DFT results

When the recoil ejection of Cl from the surface of Cl-terminated Ge(100)-(2×1) (one Cl per dimer atom) (θ = 25° from the outward normal, φ random over open azimuths, highest atom Cl bound to the surface by 1 Cl-Ge bond, 1.28 nm² cell, T = 0 K) is calculated with DFT (r2SCAN), the r(Cl–Ge) of the bond to the substrate prior to the kick is 2.16 Å and the net Bader charge of the kicked chlorine atom prior to recoil is -0.49 e.